Calculated properties

* the gas-phase protolysis Ti(CH3)2Cp2 + HCl → Ti(CH3)Cp2Cl + CH4: PW6B95-D3(BJ)//ωB97X-D3(BJ) (remark: the same calculation in ωB97M-V missed its lab check on activation energies) Δ‡H at 298 K (singlet PES, referenced to separated reactants) 2.8 kJ mol⁻¹
* a-InGaZnO4, Zn atom (neighbours O at 1.96, 2.00 and 2.03 Å; H at 1.57 Å; nearest metal Zn at 2.72 Å; 1.57 Å from the defect) at an O vacancy with one H 2.3 Å away (charge +1; as H on metal; the missing O was bonded to 1 In, 1 Ga and 2 Zn; the metals nearest to the vacant site are Ga at 2.0 Å, Zn at 2.2 Å, Zn at 2.4 Å, In at 3.0 Å and Ga at 3.1 Å): LAK on r2SCAN geometries (remark: such values missed their lab check; a learned potential made the glass) ⁶⁷Zn quadrupolar coupling constant C_Q -18.4 MHz, quadrupolar asymmetry parameter ηQ 0.77
* 4H-CSi (P63mc), B_{C}–Mg_{Si} center, C_h plus Si_h, net spin 0 μB at charge +3, 1 μB at charge +2, metastable at charge +2: DFT (r2SCAN) (remark: it has rearranged away from the named sites; the same atoms are lower as another defect; one charge is never the lowest (negative U); one charge would lose its carrier to a band) ΔQ (+3/+2) 7.41 amu^½ Å, largest atom displacement on changing charge state, +3/+2 1.26 Å
* MoN (Pnma), interstitial Li: RPBE on r2SCAN geometries (remark: not checked against measurements; the perfect host can distort, which makes this less sure) dissolution energy of Li, referenced to bulk Li 2.61 eV
* non-crystalline In–Ga–Zn oxide with [In]:[Ga]:[Zn] = 3:1:2, O atom (of a hydroxyl; neighbours Zn at 2.08 Å (which has 5 O), In at 2.16 Å (6 O); H at 0.976 Å; 0.98 Å from the defect) at interstitial H (charge +1; as a hydroxyl; nearest metals In at 2.4 Å, In at 2.4 Å, Ga at 2.4 Å, Zn at 2.6 Å and Zn at 3.2 Å): r2SCAN ΔSCF (remark: a learned potential made the glass; without the cell's charged background, about 0.2 eV higher per unit of positive charge) O 1s core-level binding energy shift relative to the O average in the defect-free film 0.99 eV
* Ir(hfac)(CO)2 adsorbed on Ir(111) precovered with 5.0 O per nm², 1.61 nm² cell, hfac: hexafluoroacetylacetonate: optB88-vdW//rev-vdW-DF2 (remark: the same calculation in rev-vdW-DF2 missed its lab check on clean surfaces) surface binding energy of the adsorbate, Eb (negative if bound) -2.49 eV, adsorption energy difference from the bare surface (positive if weaker) 0.35 eV
* C dangling bond (backed by three C) with added H near the interface of SiO2 on diamond(111), 0.9 Å into the diamond from interface 1: DFT (r2SCAN) (remark: one site in one model; this method missed its lab check) bond length C-H (q = 0) 1.085 Å, harmonic C-H stretching-mode wavenumber (q = 0) 3145 cm⁻¹, fundamental C-H stretch frequency (anharmonic), charge state 0 3031 cm⁻¹, harmonic vibrational frequency of the C-D stretch, charge 0 2309 cm⁻¹, anharmonic C–D stretching-mode wavenumber (q = 0) 2247 cm⁻¹
* B-O5Ta2, Co_{Ta}: hybrid DFT (HSE06) (remark: less sure for a partly filled d or f shell; the host's gap is unsure; this method missed its lab check) charge-state transition level (+4/-1) referenced to the VBM 1.24 eV, charge-state transition level (+4/-1) under the CBM 3.51 eV, charge-state transition level (-1/-2) referenced to the VBM 1.27 eV, charge-state transition level (-1/-2) under the CBM 3.48 eV, charge-state transition level (-2/-3) referenced to the VBM 2.46 eV, charge-state transition level (-2/-3) under the CBM 2.29 eV
* α-cristobalite SiO2(101) surface with 4.9 single silanol groups/nm², reaction O-GaEt(OH)* + H2O → O-Ga(OH)2* + C2H6 (co-reactant's ligand exchange; following O-H* + GaEt3 → O-GaEt2* + C2H6 and then O-GaEt2* + H2O → O-GaEt(OH)* + C2H6; the grafted Ga is bonded to one O and one OH of the surface), 1.63 nm² surface cell: rev-vdW-DF2//r2SCAN+rVV10 (remark: r2SCAN+rVV10 missed its lab check on barriers; a higher saddle may lie on the way) activation energy from the adsorbed state 1.83 eV, E(TS) − E(separated reactants) 0.91 eV, Eb,rev from an intermediate state 1.68 eV
* hydroxylated ZrO2(-111) (monoclinic) with 2.3 terminal OH, 2.3 bridging OH and 2.3 H2O per square nanometre, reaction O-H* + SiH2(NEt2)2 → O-SiH2(NEt2)* + HNEt2 (first ligand exchange), surface cell area 1.33 nm²: HSE06-D3(BJ)//r2SCAN+rVV10 (remark: r2SCAN+rVV10 missed its lab check on barriers; a higher saddle may lie on the way; the saddle covers only part of the step) activation barrier from an intermediate 0.27 eV, apparent barrier referenced to separated reactants -1.35 eV, reverse activation energy from the adsorbed products 0.24 eV, max(Ej − Ei) over all states i and later states j of the reaction path, including the desorbed state 0.64 eV
* polar o-ZrO2 co-doped on the cation sublattice with Sc (6.25%) and V (6.25%), stress-free cell, one SQS of composition Zr28Sc2V2O64, uniform +P to -P reversal, polar ↔ spacer layers: DFT (LDA) (remark: not checked against measurements) energy barrier for polarization reversal 16.9 meV per formula unit, end-point energy difference of the switching path (final minus initial) at fixed dopant arrangement -3.2 meV per formula unit, Psp (half the switching charge along c) 48.5 μC cm⁻²
* Ge(100)-(2×1), with one H on each dimer atom, after replacing 3.1 H per nm² by Br, reaction H(surface) + HBr(g) → Br(surface) + H2(g), 1.28 nm² cell: RPA@PBEsol//r2SCAN+rVV10 (remark: r2SCAN+rVV10 missed its lab check on metals) average reaction energy from zero to this coverage -0.86 eV
* gaseous SiH2(NsBu2), name: (di-sec-butylamido)dihydridosilicon: binary-encounter-Bethe (BEB) theory on G0W0 levels//ωB97X-D3(BJ) (remark: not checked against measurements) σ_ion (total, electron impact, 50 eV) 28.8 Å², σ_ion (total, electron impact, 70 eV) 30.2 Å², σ_ion (total, electron impact, 100 eV) 29.0 Å², σ_ion (total, electron impact, 200 eV) 22.6 Å², σ_ion (total, electron impact, 500 eV) 13.1 Å², σ_ion (total, electron impact, 1000 eV) 7.86 Å²
* boundary diffusion of S along the commensurate (coincidence) Rh(111)/3C-SiC(111) interface, Si termination, 4:3 supercell match, relative rotation 30°, with the strain (0.7% and 0.7%) applied to SiC: DFT (PBEsol) (remark: the same calculation in r2SCAN missed its lab check; an idealized interface) energy change on segregation from the lowest-energy site in bulk Rh (negative if energetically favourable) -0.61 eV
* Zn2SiO4 (amorphous), reaction Zn-O + HF → Zn-F + H-O of one molecule with one Zn-O bond, mean of representative bonds, n = 3: r2SCAN+rVV10 (remark: this method missed its lab check on reaction energies; a learned potential made the glass; the search is unsure in glasses with a metal; many such bonds gave no path; at some sites the attacked bond doesn't fully break) ΔEr with respect to the isolated gas molecule and the empty glass host (exothermic if < 0) 0.40 eV
* (110)-oriented tungsten with 7.1 × 10¹⁴ hydrogen atoms/cm² added to its bare surface, recoil ejection of WH from the surface, 11.43 eV outward recoil normal to the surface applied to all of WH including shared ligands, one trajectory, 10 W-W, 2 W-H, 2 H-W bonds to the surface, W 1.07 Å below the highest atom, A = 0.85 nm², T = 0 K, fragment tracked as kicked atoms plus retained ligands, lost pieces excluded: r2SCAN molecular dynamics vertical rise of the escaping fragment at 16.19 fs 0.54 Å, vertical rise of the escaping fragment at 31.59 fs 1.02 Å, vertical rise of the escaping fragment at 50.23 fs 1.53 Å, vertical rise of the escaping fragment at 71.83 fs 2.05 Å, vertical rise of the escaping fragment at 95.65 fs 2.51 Å, vertical rise of the escaping fragment at 127.57 fs 3.01 Å